DFT results

compound; symmetry; case; method; remark; substitution energy E_sub [eV]
Si₂CGe; P3m1; Sb at the Ge position, site fraction 1/9; r²SCAN+SOC; doubtful: it includes the strain energy of another functional's geometry; 1.86
tellurium(I) iodide; -; Se at the I position (2-fold site) in a sheet, site fraction 1/16; PBE+D3; doubtful: it includes the strain energy of another functional's geometry; 1.22
Ga₄As₃N; P-43m; Se at the As position, site fraction 1/12; PET-MAD-S 1.6 (machine-learned potential); -; -0.53
barium hafnium zirconium oxide (Ba₂HfZrO₆); P4/mmm; F at the O position (next to 2 Hf), site fraction 1/18; GGA-PBEsol; -; 0.96
HfTiNi₂Sn₂ intermetallic; Pmn2₁; Bi at the Sn position (next to 4 Hf, 4 Ni and 2 Ti), site fraction 1/8; GGA-PBE; -; 0.91
HgMg₄ZnS₄Se₂; Cm; Bi at the S position (site 1 of 4), site fraction 1/8; SevenNet-0 (machine-learned potential); -; 2.51
Ag5Pb2O6; P-31m; Sb substituting for Pb, 1 in 4; LDA; doubtful: it includes the strain energy of another functional's geometry; -0.66
lanthanum manganese silicide (LaMnSi₂); Cmcm; Ba at the La position, -1% biaxial strain in the (010) plane, 1/8 doping; SevenNet-0 (machine-learned potential); -; 1.85
GeSb2Te4; R3m; Pb substituting for Sb (site 2 of 2), 1 in 8; PET-OMat-S (machine-learned potential); doubtful: it includes the strain energy of another functional's geometry; -0.59
W₄S₅Te₃; P3m1; Nb at the W position (site 4 of 4), site fraction 1/12; PBE+D3(BJ); -; -1.38
zirconium tin selenide (ZrSnSe₄); P2/m; P at the Se position (next to 2 Sn and 1 Zr), site fraction 1/16; MACE-MPA-0 (machine-learned potential); doubtful: it includes the strain energy of another functional's geometry; 1.67
rock-salt vanadium(IV) carbide; -; Zr at the vanadium position, site fraction 1/16; PET-OMat-S (machine-learned potential); -; 0.27
α-aluminum(III) oxide; -; P at the O position, site fraction 1/24; GGA-PBE; -; 9.81
TiSiC₂; P3m1; Sb at the Si position (site 1 of 2), site fraction 1/8; WC; doubtful: it includes the strain energy of another functional's geometry; 2.63
ScBS₃; I-4m2; Ge at the B position, site fraction 1/5; MACE-MPA-0 (machine-learned potential); -; -0.87
cadmium indium oxide; I4₁/amd; Si at the In position, site fraction 1/8; PET-OMAD-S (machine-learned potential); -; -2.31
silver gallium aluminum oxide (Ag₂GaAlO₄); P-3m1; Sc at the Al position, site fraction 1/4; GGA-PBE; -; -0.95
actinium dihydride; Fm-3m; N at the H position, site fraction 1/32; GGA-PBEsol; -; -0.84
Ge3Si5; P1; Bi substituting for Ge (site 1 of 3), 1 in 12; r²SCAN; doubtful: it includes the strain energy of another functional's geometry; 1.70
tantalum molybdenum sulfide (TaMo₃S₈); Pmm2; Br at the S position (site 1 of 4), site fraction 1/16; PBE+D3(BJ); -; 0.03
NbPt2Si3; Pmc21; Ta substituting for Nb, 1 in 4; r²SCAN+SOC; doubtful: it includes the strain energy of another functional's geometry; 0.29
lanthanum trichloride; P-3; S at the Cl position, site fraction 1/18; WC; doubtful: it includes the strain energy of another functional's geometry; 2.87
Pb4SnSe5; C2/m; Li substituting for Pb (site 1 of 2), 1 in 12; MACE-MPA-0 (machine-learned potential); -; -0.71
mercury zinc telluride (Hg₂ZnTe₃); P1; As at the Te position (site 5 of 6), site fraction 1/12; GGA-PBEsol; -; 0.86